Computed values

MgPtMoO6 (P-1, no. 2)
functional: r2SCAN+rVV10
magnetic moment: 0.00 μB per atom

Zr2SnS6 (P3m1, no. 156)
functional: r2SCAN+rVV10
magnetic moment: 0.00 μB per atom

Na2CrCl4 (P21/c, no. 14)
functional: r2SCAN+U
density: 2.52 g/cm³
energy above competing phases: 4 meV/atom

NbFe4Si2 (P42/mnm, no. 136)
functional: DFT-r2SCAN
largest atomic moment: 2.40 μB
magnetisation: 1.20 T
size of the spin polarisation at Fermi level: 8 %
lead of parallel spins over the best other order: 35 meV per magnetic atom

CuAl2PN4 (Pmn21, no. 31)
functional: DFT-HSE06
calculated band gap: 3.90 eV

BaCo2NbN3 (P21/c, no. 14)
functional: DFT-HSE06
formation energy: -0.65 eV per atom

ZrMn4Si2 (P42/mnm, no. 136), (211) surface
functional: DFT-r2SCAN
work function: 4.19 eV

Ca2Bi2(PO4)3Cl (Cm, no. 8)
functional: DFT-r2SCAN
density: 4.45 g/cm³
energy above competing phases: 38 meV/atom
cohesive energy: 5.17 eV/atom

Ti2MnIr (Pm, no. 6)
functional: DFT-r2SCAN
largest atomic moment: 3.37 μB
magnetisation: 0.44 T
size of the spin polarisation at Fermi level: 24 %

MgGe2O5 (P-1, no. 2), non-spin-polarized
functional: r2SCAN+U
volume: 10.1 Å³ per atom

CoGaNbS4 (Pm, no. 6)
functional: r2SCAN+rVV10
magnetic moment: 0.00 μB per atom

CoTi2Se4 (C2/m, no. 12), double counting: fixed, bands: r2scan, kelvin: 600
functional: r2SCAN+DMFT at 600 K with a fixed double counting
magnetic ions' share of the states at the poorer edge of the gap by DMFT, taken as 0 if there is no gap or a wide band sets it: 0.00 %